Crystal & Space group & Functional & Formation enthalpy [eV/atom] \\
\hline
rhombohedral ordered Hf$_{0.5}$Zr$_{1.5}$Fe$_{3}$Al & R3m, rhombohedral & r²SCAN & -0.3 \\